ωB97M-V//ωB97X-D3(BJ) predicts that gaseous RhCl(CO) (name: carbonylchlororhodium) (remark: a ground state's spin is unsure) has a ΔE for cation relaxation from the neutral equilibrium structure of -0.65 eV and an anion relaxation energy (E_relaxed − E_neutral geometry) of -0.16 eV.

ωB97M-V//ωB97X-D3(BJ) predicts that gaseous IrCp(C2H4) (name: (cyclopentadienyl)(ethylene)iridium) has a ΔE for cation relaxation from the neutral equilibrium structure of -0.35 eV and an anion relaxation energy (E_relaxed − E_neutral geometry) of -0.24 eV.

ωB97M-V//ωB97X-D3(BJ) gives gaseous cod (name: 1,5-cyclooctadiene) a ΔE for cation relaxation from the neutral equilibrium structure of -0.34 eV.

ωB97M-V//ωB97X-D3(BJ) predicts that gaseous Pd(OH) (name: hydroxopalladium) has a ΔE for cation relaxation from the neutral equilibrium structure of -0.05 eV and an anion relaxation energy (E_relaxed − E_neutral geometry) of -0.04 eV.

ωB97M-V//ωB97X-D3(BJ) gives gaseous ZnBrI (name: bromoiodozinc) a ΔE for cation relaxation from the neutral equilibrium structure of -0.11 eV and an anion relaxation energy (E_relaxed − E_neutral geometry) of -0.92 eV.

ωB97M-V//ωB97X-D3(BJ) gives gaseous SnMe3(CF3) (name: trimethyl(trifluoromethyl)tin) a ΔE for cation relaxation from the neutral equilibrium structure of -1.31 eV.

ωB97M-V//ωB97X-D3(BJ) predicts that gaseous Hf(OH)4 (name: tetrahydroxohafnium) has a ΔE for cation relaxation from the neutral equilibrium structure of -0.73 eV.

ωB97M-V//ωB97X-D3(BJ) predicts that gaseous RhHCl (name: chlorohydridorhodium) has a ΔE_relax (cation, neutral geometry → rearranged cation geometry) of -1.59 eV and an anion relaxation energy (E_relaxed − E_neutral geometry) of -0.57 eV.

ωB97M-V//ωB97X-D3(BJ) predicts that gaseous NbO2(OH) (name: hydroxodioxoniobium) has a ΔE for cation relaxation from the neutral equilibrium structure of -0.49 eV and an anion relaxation energy (E_relaxed − E_neutral geometry) of -0.15 eV.

ωB97M-V//ωB97X-D3(BJ) predicts that gaseous SiF2(NH2) (name: amidodifluorosilicon) has a ΔE for cation relaxation from the neutral equilibrium structure of -1.41 eV and an anion relaxation energy (E_relaxed − E_neutral geometry) of -0.78 eV.

ωB97M-V//ωB97X-D3(BJ) predicts that gaseous Re(OMe) (name: methoxorhenium) has a ΔE for cation relaxation from the neutral equilibrium structure of -0.06 eV and an anion relaxation energy (E_relaxed − E_neutral geometry) of -0.31 eV.

ωB97M-V//ωB97X-D3(BJ) gives gaseous Ga(SiH3)2 (name: bis(silyl)gallium) a ΔE for cation relaxation from the neutral equilibrium structure of -0.93 eV and an anion relaxation energy (E_relaxed − E_neutral geometry) of -0.71 eV.

ωB97M-V//ωB97X-D3(BJ) predicts that gaseous SnF3 (name: tin trifluoride) has a ΔE for cation relaxation from the neutral equilibrium structure of -1.09 eV and an anion relaxation energy (E_relaxed − E_neutral geometry) of -0.62 eV.

ωB97M-V//ωB97X-D3(BJ) predicts that gaseous HfCp2F2 (name: bis(cyclopentadienyl)difluorohafnium) has a ΔE for cation relaxation from the neutral equilibrium structure of -0.31 eV.

ωB97M-V//ωB97X-D3(BJ) gives gaseous ZrOI2 (name: diiodooxozirconium) a ΔE for cation relaxation from the neutral equilibrium structure of -0.80 eV and an anion relaxation energy (E_relaxed − E_neutral geometry) of -0.21 eV.

ωB97M-V//ωB97X-D3(BJ) predicts that gaseous ZnMe2(NH3) (name: amminedimethylzinc) has a ΔE for cation relaxation from the neutral equilibrium structure of -0.93 eV.

ωB97M-V//ωB97X-D3(BJ) predicts that gaseous GeH3(SiMe3) (name: (trimethylsilyl)germane) has a ΔE for cation relaxation from the neutral equilibrium structure of -0.93 eV.

ωB97M-V//ωB97X-D3(BJ) predicts that gaseous Y(EtCp) (name: (ethylcyclopentadienyl)yttrium) (remark: a ground state's spin is unsure) has a ΔE_relax (cation, neutral geometry → rearranged cation geometry) of -0.22 eV and an anion relaxation energy (E_relaxed − E_neutral geometry) of -0.02 eV.

ωB97M-V//ωB97X-D3(BJ) gives gaseous NiCl2(OMe2) (name: dichloro(dimethyl ether)nickel) (remark: a ground state's spin is unsure; spin-contaminated) a ΔE for cation relaxation from the neutral equilibrium structure of -0.50 eV.

ωB97M-V//ωB97X-D3(BJ) gives gaseous PbMe2 (name: dimethyllead) a ΔE for cation relaxation from the neutral equilibrium structure of -0.34 eV and an anion relaxation energy (E_relaxed − E_neutral geometry) of -0.06 eV.

ωB97M-V//ωB97X-D3(BJ) gives gaseous MoEtCl3 (name: trichloro(ethyl)molybdenum) a ΔE_relax (cation, neutral geometry → rearranged cation geometry) of -0.37 eV and an anion relaxation energy (E_relaxed − E_neutral geometry) of -0.78 eV.

ωB97M-V//ωB97X-D3(BJ) gives gaseous PH2(NHtBu) (name: (tert-butylamino)phosphine) a ΔE for cation relaxation from the neutral equilibrium structure of -1.03 eV.

ωB97M-V//ωB97X-D3(BJ) gives gaseous CoH (name: cobalt monohydride) a ΔE for cation relaxation from the neutral equilibrium structure of 0.00 eV.

ωB97M-V//ωB97X-D3(BJ) gives gaseous Ir(MeCp)2 (name: bis(methylcyclopentadienyl)iridium) a ΔE for cation relaxation from the neutral equilibrium structure of -0.72 eV.

ωB97M-V//ωB97X-D3(BJ) predicts that gaseous AlCpH2 (name: (cyclopentadienyl)dihydridoaluminium) has a ΔE for cation relaxation from the neutral equilibrium structure of -0.23 eV.

ωB97M-V//ωB97X-D3(BJ) gives gaseous CClBr2 (name: dibromochloromethyl radical) a ΔE for cation relaxation from the neutral equilibrium structure of -0.41 eV and an anion relaxation energy (E_relaxed − E_neutral geometry) of -1.16 eV.

ωB97M-V//ωB97X-D3(BJ) gives gaseous n-C3F7 (name: heptafluoropropyl radical) a ΔE for cation relaxation from the neutral equilibrium structure of -1.24 eV and an anion relaxation energy (E_relaxed − E_neutral geometry) of -0.97 eV.

ωB97M-V//ωB97X-D3(BJ) gives gaseous SnClI3 (name: chlorotriiodotin) a ΔE for cation relaxation from the neutral equilibrium structure of -0.63 eV and an anion relaxation energy (E_relaxed − E_neutral geometry) of -1.01 eV.

ωB97M-V//ωB97X-D3(BJ) gives gaseous Hf(NCO)3 (name: tris(isocyanato)hafnium) a ΔE for cation relaxation from the neutral equilibrium structure of -0.41 eV and an anion relaxation energy (E_relaxed − E_neutral geometry) of -0.06 eV.

ωB97M-V//ωB97X-D3(BJ) predicts that gaseous CoCl2(NHMe2) (name: dichloro(dimethylamine)cobalt) has a ΔE for cation relaxation from the neutral equilibrium structure of -0.31 eV and an energy change of the anion on relaxation from the neutral geometry (anion consists of weakly bound fragments) of -0.22 eV.

ωB97M-V//ωB97X-D3(BJ) gives gaseous Hacac (name: acetylacetone (enol)) a ΔE for cation relaxation from the neutral equilibrium structure of -0.29 eV.

ωB97M-V//ωB97X-D3(BJ) gives gaseous CuCl(OH2) (name: aquachlorocopper) a ΔE for cation relaxation from the neutral equilibrium structure of -0.10 eV and an energy change of the anion on relaxation from the neutral geometry (anion consists of weakly bound fragments) of -0.15 eV.